Simulation summary

## Co1 Sb2 Y1 in P4/nmm, No. 129, (1 0 1) face, 7.8 Å slab
r2SCAN results
mean density of states in a window of roughly ±0.2 eV centred on EF: 0.362 states/eV per atom
spin polarization near EF: -8.58 %
maximum local spin moment: 1.368 μ_B